Simulation summary

- Al2Ba3O8Sc (C2/m, monoclinic): DFT-r2SCAN mean Bader atomic volume of barium 23.3 Å3, mean Bader atomic volume of scandium 8.3 Å3, mean Bader atomic volume of aluminum 3.5 Å3, mean Bader atomic volume of oxygen 15.6 Å3
- CH7F5N4Zr (Pnma, orthorhombic): r2SCAN+rVV10 density of states effective mass for electrons 18 mₑ, electron effective density of states (Nc) at 300 K 1.9e+21 per cm³, E_CB2 − E_CB1 0.00 eV, effective mass (holes) 36 mₑ, hole DOS effective mass 21 mₑ, effective density of states at the valence band edge at 300 K 2.5e+21 per cm³
- Cs2Pt (cesium platinide) (P63/mmc, hexagonal): r2SCAN + SOC VB spin splitting 0.00 meV, spin-splitting parameter α of the valence band 0.00 eV Å, spin splitting of the conduction band 0.00 meV, conduction band spin splitting parameter αc 0.00 eV Å
- AlNi8Si2 (Immm, orthorhombic): DFT-r2SCAN absorption cross section per unit volume of a small sphere in water from 400 to 700 nm 23 μm²/μm³, absorption cross section per unit volume of a small sphere in water from 700 to 1350 nm 3.8 μm²/μm³